DFT results

- S3ScSm (Pnma): r2SCAN formation energy -2.32 eV per atom